{"formula": "amorphous Si3N4", "case": "one He atom, at one cell's bottleneck, in a ring of 5 Si and 5 N atoms, centred 1.91 Å from the nearest atom of the undisturbed glass, closest contact He to N 2.10 Å", "xc": "r²SCAN+rVV10", "remark": "a learned potential made the glass", "jump distance [Å]": 3.6, "greatest start-to-end displacement of an atom of the glass matrix in the activated hop [Å]": 0.1, "ΔE‡ for that one hop from the shallower to the deeper site (coarser settings) [eV]": 0.56, "Em of that single hop from its lower-energy site (coarser settings) [eV]": 1.21}
{"formula": "densified glassy SiO2", "case": "one H2O molecule, in the ring of 10 Si and 10 O forming one cell's limiting constriction, whose centre lies 1.53 Å from the nearest atom of the undistorted network, shortest contact 1.48 Å for H···O", "xc": "r²SCAN+rVV10", "remark": "the glass is a bond-switching model; a lower path may be missing", "jump distance [Å]": 5.8, "greatest start-to-end displacement of an atom of the glass matrix in the activated hop [Å]": 0.2, "ΔE‡ for that one hop from the shallower to the deeper site (coarser settings) [eV]": 0.97, "Em of that single hop from its lower-energy site (coarser settings) [eV]": 1.13}
{"formula": "amorphous Si4O5N2", "case": "one NH3 molecule, at one cell's bottleneck, in a ring of 7 Si, 2 N and 5 O atoms, centred 1.79 Å from the nearest atom of the undisturbed glass, closest contact N to Si 1.80 Å", "xc": "r²SCAN+rVV10", "remark": "a learned potential made the glass; bonds of the glass change", "jump distance [Å]": 2.2, "greatest start-to-end displacement of an atom of the glass matrix in the activated hop [Å]": 1.1, "ΔE‡ for that one hop from the shallower to the deeper site (coarser settings) [eV]": 0.76, "Em of that single hop from its lower-energy site (coarser settings) [eV]": 0.86}
{"formula": "fluorinated silicate glass (SiOF) containing 7 at.% F (Si36F8O68 cell)", "case": "one N2 molecule, in the ring of 7 Si and 7 O forming one cell's limiting constriction, whose centre lies 2.2 Å from the nearest atom of the undistorted network, shortest contact 2.55 Å for N···O", "xc": "r²SCAN+rVV10", "remark": "the glass is a bond-switching model", "jump distance [Å]": 8.7, "greatest start-to-end displacement of an atom of the glass matrix in the activated hop [Å]": 0.3, "ΔE‡ for that one hop from the shallower to the deeper site (coarser settings) [eV]": 0.81, "Em of that single hop from its lower-energy site (coarser settings) [eV]": 0.96}
{"formula": "Si40O40N18C10H14 model of amorphous SiOCN with 11 at.% hydrogen", "case": "one NH3 molecule, site: one cell's bottleneck, ring: 10 Si, 3 N, 7 O, center to nearest atom of undisturbed glass: 2.12 Å, shortest contact: H–H 1.96 Å", "xc": "r²SCAN+rVV10", "remark": "the glass is a bond-switching model", "jump distance [Å]": 2.6, "greatest start-to-end displacement of an atom of the glass matrix in the activated hop [Å]": 0.3, "ΔE‡ for that one hop from the shallower to the deeper site (coarser settings) [eV]": 0.00, "Em of that single hop from its lower-energy site (coarser settings) [eV]": 0.41}
{"formula": "organosilicate glass (SiCOH) with CH2 as a quarter of its bridges (modelled as Si32C16O48H32)", "case": "one Kr atom, at one cell's bottleneck, in a ring of 8 Si, 3 C and 5 O atoms, centred 1.83 Å from the nearest atom of the undisturbed glass, closest contact Kr to H 2.37 Å", "xc": "r²SCAN+rVV10", "remark": "the glass is a bond-switching model", "jump distance [Å]": 8.7, "greatest start-to-end displacement of an atom of the glass matrix in the activated hop [Å]": 0.6, "ΔE‡ for that one hop from the shallower to the deeper site (coarser settings) [eV]": 1.07, "Em of that single hop from its lower-energy site (coarser settings) [eV]": 1.14}
{"formula": "a-SiO2 with OH:Si = 1:6 (Si36O75H6 cell)", "case": "one CH4 molecule, at the bottleneck of one simulation cell, in a ring of 10 Si and 10 O, centered 0.72 Å from the nearest atom of the unperturbed glass, shortest contact H–H 1.77 Å", "xc": "r²SCAN+rVV10", "remark": "the glass is a bond-switching model", "jump distance [Å]": 7.1, "greatest start-to-end displacement of an atom of the glass matrix in the activated hop [Å]": 0.3, "ΔE‡ for that one hop from the shallower to the deeper site (coarser settings) [eV]": 1.95, "Em of that single hop from its lower-energy site (coarser settings) [eV]": 2.19}
{"formula": "organosilicate glass (SiCOH) with one methyl group to three Si (modelled as Si30C10O55H30)", "case": "one NH3 molecule, at one cell's bottleneck, centred 1.92 Å from the nearest atom of the undisturbed glass, closest contact N to H 2.20 Å", "xc": "r²SCAN+rVV10", "remark": "the glass is a bond-switching model", "jump distance [Å]": 6.0, "greatest start-to-end displacement of an atom of the glass matrix in the activated hop [Å]": 0.1, "ΔE‡ for that one hop from the shallower to the deeper site (coarser settings) [eV]": 0.31, "Em of that single hop from its lower-energy site (coarser settings) [eV]": 0.32}
{"formula": "hydrogenated amorphous silicon carbonitride (SiCN:H) with 39% H (modelled as Si36N22C28H54)", "case": "one CH4 molecule, at one cell's bottleneck, centred 2.11 Å from the nearest atom of the undisturbed glass, closest contact H to H 1.95 Å", "xc": "r²SCAN+rVV10", "remark": "the glass is a bond-switching model", "jump distance [Å]": 2.6, "greatest start-to-end displacement of an atom of the glass matrix in the activated hop [Å]": 1.2, "ΔE‡ for that one hop from the shallower to the deeper site (coarser settings) [eV]": 0.01, "Em of that single hop from its lower-energy site (coarser settings) [eV]": 0.45}
{"formula": "hydrogenated amorphous carbon (a-C:H, 36 at.% H, C96H54 cell)", "case": "one Ne atom, in the limiting constriction of one cell, whose centre lies 1.65 Å from the nearest atom of the undistorted network, shortest contact 1.85 Å for Ne···H", "xc": "r²SCAN+rVV10", "remark": "the glass is a bond-switching model", "jump distance [Å]": 3.5, "greatest start-to-end displacement of an atom of the glass matrix in the activated hop [Å]": 0.6, "ΔE‡ for that one hop from the shallower to the deeper site (coarser settings) [eV]": 0.28, "Em of that single hop from its lower-energy site (coarser settings) [eV]": 0.85}
{"formula": "a-Ga2O3", "case": "one He atom, in the ring of 4 Ga and 4 O forming one cell's limiting constriction, whose centre lies 1.59 Å from the nearest atom of the undistorted network, shortest contact 2.06 Å for He···O", "xc": "r²SCAN+rVV10", "remark": "a learned potential made the glass", "jump distance [Å]": 3.2, "greatest start-to-end displacement of an atom of the glass matrix in the activated hop [Å]": 0.2, "ΔE‡ for that one hop from the shallower to the deeper site (coarser settings) [eV]": 0.82, "Em of that single hop from its lower-energy site (coarser settings) [eV]": 0.88}
{"formula": "Si22C22O33H66 model of organosilicate glass (SiCOH) with a methyl-to-silicon ratio of 1", "case": "one H2O molecule, in the limiting constriction of one cell, whose centre lies 1.71 Å from the nearest atom of the undistorted network, shortest contact 1.87 Å for H···O", "xc": "r²SCAN+rVV10", "remark": "the glass is a bond-switching model; a lower path may be missing", "jump distance [Å]": 4.9, "greatest start-to-end displacement of an atom of the glass matrix in the activated hop [Å]": 2.0, "ΔE‡ for that one hop from the shallower to the deeper site (coarser settings) [eV]": 0.13, "Em of that single hop from its lower-energy site (coarser settings) [eV]": 0.39}